First-principles data

| formula | symmetry | method | result |
|---|---|---|---|
| CaPd2Si | Pnma | r2SCAN | unscreened free-carrier plasma energy ħω_p 3.68 eV; lowest principal unscreened plasma frequency 3.33 eV; position of the lowest plasmon resonance 13.02 eV; absorptance averaged over the solar spectrum in the opaque limit 46 %; visible light transmittance of a 10 nm film 28 %; width of the hyperbolic frequency range 0.00 eV |
| Mg3PdCu2In3 | P-62m | r2SCAN | unscreened free-carrier plasma energy ħω_p 6.01 eV; lowest principal unscreened plasma frequency 5.85 eV; position of the lowest plasmon resonance 11.69 eV; −ε′/ε″ (633 nm) 0.61; absorptance averaged over the solar spectrum in the opaque limit 23 %; visible light transmittance of a 10 nm film 18 % |
| orthorhombic Au2Mg5Pt | Pbam | r2SCAN | unscreened free-carrier plasma energy ħω_p 6.25 eV; lowest principal unscreened plasma frequency 5.98 eV; position of the lowest plasmon resonance 9.23 eV; −ε′/ε″ (633 nm) 1.7; absorptance averaged over the solar spectrum in the opaque limit 19 %; visible light transmittance of a 10 nm film 30 % |
| BaIn3 | P63/mmc | r2SCAN | unscreened free-carrier plasma energy ħω_p 3.95 eV; lowest principal unscreened plasma frequency 3.03 eV; position of the lowest plasmon resonance 9.96 eV; −ε′/ε″ (633 nm) 0.58; absorptance averaged over the solar spectrum in the opaque limit 39 %; visible light transmittance of a 10 nm film 31 % |
| orthorhombic La4P5Sr | Immm | r2SCAN+rVV10 | unscreened free-carrier plasma energy ħω_p 2.26 eV; lowest principal unscreened plasma frequency 1.76 eV; position of the lowest plasmon resonance 10.58 eV; absorptance averaged over the solar spectrum in the opaque limit 68 %; visible light transmittance of a 10 nm film 56 %; width of the hyperbolic frequency range 0.00 eV |
| rhombohedral CuGa2Y | R-3m | r2SCAN | unscreened free-carrier plasma energy ħω_p 5.38 eV; lowest principal unscreened plasma frequency 4.69 eV; position of the lowest plasmon resonance 13.72 eV; −ε′/ε″ (633 nm) 0.07; absorptance averaged over the solar spectrum in the opaque limit 45 %; visible light transmittance of a 10 nm film 40 % |
| Sr6In5Al | Cmmm | r2SCAN | unscreened free-carrier plasma energy ħω_p 5.43 eV; lowest principal unscreened plasma frequency 5.28 eV; position of the lowest plasmon resonance 10.05 eV; −ε′/ε″ (633 nm) 0.81; absorptance averaged over the solar spectrum in the opaque limit 34 %; visible light transmittance of a 10 nm film 36 % |
| tetragonal CuLa2MnN | P4/mmm | r2SCAN | unscreened free-carrier plasma energy ħω_p 3.13 eV; lowest principal unscreened plasma frequency 2.87 eV; position of the lowest plasmon resonance 11.63 eV; absorptance averaged over the solar spectrum in the opaque limit 47 %; visible light transmittance of a 10 nm film 34 %; width of the hyperbolic frequency range 0.00 eV |
| Ba2Sn3 | Cmce | r2SCAN | unscreened free-carrier plasma energy ħω_p 3.14 eV; lowest principal unscreened plasma frequency 1.49 eV; position of the lowest plasmon resonance 10.48 eV; absorptance averaged over the solar spectrum in the opaque limit 45 %; visible light transmittance of a 10 nm film 27 %; width of the hyperbolic frequency range 0.00 eV |
| orthorhombic Al4Pt4Y3 | Immm | r2SCAN | unscreened free-carrier plasma energy ħω_p 3.77 eV; lowest principal unscreened plasma frequency 3.10 eV; position of the lowest plasmon resonance 14.82 eV; −ε′/ε″ (633 nm) 0.35; absorptance averaged over the solar spectrum in the opaque limit 39 %; visible light transmittance of a 10 nm film 32 % |
| cubic CoFe7N2 | Fm-3m | r2SCAN | unscreened free-carrier plasma energy ħω_p 3.19 eV; position of the lowest plasmon resonance 12.63 eV; absorptance averaged over the solar spectrum in the opaque limit 47 %; visible light transmittance of a 10 nm film 27 %; average imaginary part of the interband relative permittivity (800–2500 nm) 34 |
| cubic GaInZn4 | F-43m | r2SCAN | unscreened free-carrier plasma energy ħω_p 9.90 eV; position of the lowest plasmon resonance 12.18 eV; −ε′/ε″ (633 nm) 3.2; absorptance averaged over the solar spectrum in the opaque limit 8 %; visible light transmittance of a 10 nm film 12 %; average imaginary part of the interband relative permittivity (800–2500 nm) 92 |
| hexagonal BCaNi4 | P6/mmm | r2SCAN | unscreened free-carrier plasma energy ħω_p 3.19 eV; lowest principal unscreened plasma frequency 3.12 eV; position of the lowest plasmon resonance 13.28 eV; −ε′/ε″ (633 nm) 0.28; absorptance averaged over the solar spectrum in the opaque limit 40 %; visible light transmittance of a 10 nm film 26 % |
| orthorhombic AuCu5Zn2 | Pbam | r2SCAN | unscreened free-carrier plasma energy ħω_p 7.29 eV; lowest principal unscreened plasma frequency 7.17 eV; −ε′/ε″ (633 nm) 2.8; absorptance averaged over the solar spectrum in the opaque limit 19 %; visible light transmittance of a 10 nm film 46 %; width of the hyperbolic frequency range 0.00 eV |
| tetragonal Au5Hf3 | P4/mmm | r2SCAN | unscreened free-carrier plasma energy ħω_p 2.84 eV; lowest principal unscreened plasma frequency 1.77 eV; position of the lowest plasmon resonance 11.33 eV; absorptance averaged over the solar spectrum in the opaque limit 49 %; visible light transmittance of a 10 nm film 27 %; width of the hyperbolic frequency range 0.00 eV |
| hexagonal C3GeZr4 | P6_3/mmc | r2SCAN | unscreened free-carrier plasma energy ħω_p 4.21 eV; lowest principal unscreened plasma frequency 3.86 eV; position of the lowest plasmon resonance 19.45 eV; absorptance averaged over the solar spectrum in the opaque limit 47 %; visible light transmittance of a 10 nm film 27 %; width of the hyperbolic frequency range 0.00 eV |
| cubic AgAuYZn | F-43m | r2SCAN | unscreened free-carrier plasma energy ħω_p 5.83 eV; position of the lowest plasmon resonance 11.97 eV; −ε′/ε″ (633 nm) 1.4; absorptance averaged over the solar spectrum in the opaque limit 29 %; visible light transmittance of a 10 nm film 49 %; average imaginary part of the interband relative permittivity (800–2500 nm) 37 |
| LaCu5P3 | Cmcm | r2SCAN | unscreened free-carrier plasma energy ħω_p 2.86 eV; lowest principal unscreened plasma frequency 2.33 eV; position of the lowest plasmon resonance 16.13 eV; absorptance averaged over the solar spectrum in the opaque limit 52 %; visible light transmittance of a 10 nm film 21 %; width of the hyperbolic frequency range 0.00 eV |
| tetragonal Fe3Pd2 | P4/mmm | r2SCAN | unscreened free-carrier plasma energy ħω_p 6.18 eV; lowest principal unscreened plasma frequency 5.85 eV; −ε′/ε″ (633 nm) 0.35; absorptance averaged over the solar spectrum in the opaque limit 35 %; visible light transmittance of a 10 nm film 23 %; width of the hyperbolic frequency range 0.00 eV |
| hexagonal FeZn3 | P6_3/mmc | r2SCAN | unscreened free-carrier plasma energy ħω_p 3.22 eV; lowest principal unscreened plasma frequency 2.71 eV; position of the lowest plasmon resonance 14.34 eV; absorptance averaged over the solar spectrum in the opaque limit 40 %; visible light transmittance of a 10 nm film 21 %; width of the hyperbolic frequency range 0.00 eV |
| Tm | R-3m | r2SCAN | unscreened free-carrier plasma energy ħω_p 2.96 eV; lowest principal unscreened plasma frequency 1.63 eV; position of the lowest plasmon resonance 12.52 eV; −ε′/ε″ (633 nm) 0.08; absorptance averaged over the solar spectrum in the opaque limit 45 %; visible light transmittance of a 10 nm film 26 % |
| CaAu2Sn | Fm-3m | r2SCAN | unscreened free-carrier plasma energy ħω_p 6.12 eV; position of the lowest plasmon resonance 11.64 eV; −ε′/ε″ (633 nm) 2.1; absorptance averaged over the solar spectrum in the opaque limit 23 %; visible light transmittance of a 10 nm film 34 %; average imaginary part of the interband relative permittivity (800–2500 nm) 56 |
| hexagonal AlC2InNb4 | P-6m2 | r2SCAN | unscreened free-carrier plasma energy ħω_p 4.30 eV; lowest principal unscreened plasma frequency 2.36 eV; position of the lowest plasmon resonance 18.35 eV; absorptance averaged over the solar spectrum in the opaque limit 47 %; visible light transmittance of a 10 nm film 26 %; width of the hyperbolic frequency range 0.00 eV |
| tetragonal iron diantimonide | I4/mcm | r2SCAN | unscreened free-carrier plasma energy ħω_p 5.20 eV; lowest principal unscreened plasma frequency 4.95 eV; position of the lowest plasmon resonance 17.18 eV; −ε′/ε″ (633 nm) 0.14; absorptance averaged over the solar spectrum in the opaque limit 34 %; visible light transmittance of a 10 nm film 14 % |